First-principles data

rev-vdW-DF2//r²SCAN+rVV10 predicts that InMe3 adsorbed on Si(100)-(2×1), with one Cl on each dimer atom (coverage 0.85 per nm², reacted: split into InC2H6Cl (with Cl from the surface, unbound) and CH3 (on Si), 1 In-C bond opened) (remark: not checked against measurements; other products may be lower) has an adsorption energy of the reacted state relative to the gas-phase molecule (negative if exothermic) of -1.30 eV.

binary-encounter-Bethe (BEB) theory on Hartree-Fock orbitals with an ωB97M-V threshold gives gaseous GeMe3(OtBu) (name: (tert-butoxy)trimethylgermane) (remark: not checked against measurements) a total ionisation cross section σ$_{ion}$ for 70 eV electrons of 23.7 Å², a total ionisation cross section σ$_{ion}$ for 100 eV electrons of 23.2 Å², a total ionisation cross section σ$_{ion}$ for 200 eV electrons of 18.4 Å², a total ionisation cross section σ$_{ion}$ for 500 eV electrons of 10.8 Å² and a total ionisation cross section σ$_{ion}$ for 1000 eV electrons of 6.54 Å².

ωB97M-V/SMD//B3LYP-D4 with no outer waters gives the aqueous equilibrium [Cu(H2O)4]⁺ + C2H3O2⁻ ⇌ [Cu(C2H3O2)(H2O)] + 3 H2O (ligand, in any protonation state: acetate) (remark: this method missed its lab check; the method's mean absolute error on like measurements is 8.1 log units) a log10 K$_{assoc}$ at T = 25 °C of 7.7 and a Δ$_r$G° at 25 °C of -43.8 kJ mol⁻¹.

scalar-relativistic r²SCAN gives an isolated pair of neutral Hf and Bi atoms (lowest electronic state found) an energy of the second-lowest electron configuration found relative to the lowest at r = 0.45 Å of 0.74 eV, an energy of the second-lowest electron configuration found relative to the lowest at r = 0.5 Å of 0.28 eV, an energy of the second-lowest electron configuration found relative to the lowest at r = 0.6 Å of 0.21 eV, an energy of the second-lowest electron configuration found relative to the lowest at r = 0.7 Å of 0.63 eV, an energy of the second-lowest electron configuration found relative to the lowest at r = 0.8 Å of 0.93 eV and an energy of the second-lowest electron configuration found relative to the lowest at r = 1 Å of 0.37 eV.

optB88-vdW//rev-vdW-DF2 predicts that Ni(tmeda) adsorbed on Al/Ni-terminated NiAl(110) (tmeda: tetramethylethylenediamine) (remark: the same calculation in rev-vdW-DF2 missed its lab check) has a ΔE$_{form}$ (ref. Ni(s), CH$_4$(g), NH$_3$(g), H$_2$(g)) of 4.54 eV.

HSE06 on r²SCAN geometries gives an O atom (bonded to 2 In and 2 Ga; 2.41 Å from the defect) at interstitial H (charge -1; as a hydroxyl; nearest metals Zn at 2.3 Å, Ga at 2.3 Å, In at 2.6 Å, Ga at 2.7 Å and Ga at 3.2 Å) in amorphous InGaZnO$_4$ (remark: such values missed their lab check; a learned potential made the glass; it may ionize in a larger cell; metals trap two of the electrons, and in HSE06 such forms are almost never as stable as charge +1; includes a lasting rearrangement of the glass) a NQCC C_Q for ¹⁷O of -2.79 MHz.

LAK on r²SCAN geometries gives an O atom (bonded to 3 In; 3.61 Å from the defect) at an O vacancy (charge 0; the missing O was bonded to 3 In and 1 Zn; nearest metals In at 1.7 Å, In at 2.1 Å, Zn at 2.4 Å, In at 2.7 Å and Zn at 3.1 Å) in amorphous In-Ga-Zn-O (In:Ga:Zn = 4:2:3) (remark: such values missed their lab check; a learned potential made the glass; it may ionize in a larger cell) a NQCC C_Q for ¹⁷O of 3.98 MHz.

r²SCAN+rVV10 gives a 4-atom Ir cluster on bare monoclinic HfO2(-111) (lowest heaped or upright form) a minimum Ir-Ir interatomic distance in the cluster of 2.39 Å, a minimum distance to surface O atoms of 2.11 Å, a sum of the Bader charges of the cluster atoms of -0.09 e, a net Hirshfeld spin moment of the cluster of 1.8 μ_B and a cluster/support interaction energy with the isolated cluster kept at its adsorbed geometry (positive for attraction) of 7.97 eV.